Calculated properties

- Mg3H4O (space group No. 156): r2SCAN+rVV10 net magnetic moment 0.00 μB/atom
- MgNb2O6 (space group Pbcn): r2SCAN, quasi-harmonic to first order mean linear thermal expansion at 300 K by r2SCAN 6.3 10⁻⁶/K, mean linear thermal expansion from 300 to 1000 K by r2SCAN 7.7 10⁻⁶/K, mean Grüneisen parameter at 300 K by r2SCAN 1.02, thermal pressure coefficient at 300 K by r2SCAN 2.75 MPa/K, thermal expansion along a at 300 K by r2SCAN 6.9 10⁻⁶/K, thermal expansion along b at 300 K by r2SCAN 6.2 10⁻⁶/K
- Ag2BeSiO4 (space group No. 82): r2SCAN shear modulus 45 GPa, Young's modulus 123 GPa
- ZnAlPSe (space group No. 160), temperature: 300: Boltzmann equation in PET-MAD, on a structure that the potential relaxed and DFT didn't mean lattice thermal conductivity at 300 K by the Boltzmann equation in a learned potential 18.01 W/(m K), lattice thermal conductivity in its best direction at 300 K by the Boltzmann equation in a learned potential 21.85 W/(m K), lattice thermal conductivity in its worst direction at 300 K by the Boltzmann equation in a learned potential 10.35 W/(m K), ratio of the best direction's lattice thermal conductivity to the worst's at 300 K by the Boltzmann equation in a learned potential 2.11, mean lattice thermal conductivity with one isotope of each element at 300 K by the Boltzmann equation in a learned potential 18.67 W/(m K), mean width of the phonons, as a share of their frequency, at 300 K by the Boltzmann equation in a learned potential 0.62 %
- Zr6Al3BC7 (space group No. 160): r2SCAN shear modulus 151 GPa, Young's modulus 364 GPa
- Li5Ni4GaTi2O12 (space group No. 5): r2SCAN largest atomic moment 1.60 μB, magnetisation 0.00 T, lead of parallel spins over the best other order -67 meV per magnetic atom
- Cs2GaP (space group No. 189): r2SCAN net magnetic moment 0.00 μB/atom
- CuAlGe2As4 (space group I-4): r2SCAN bulk modulus 74 GPa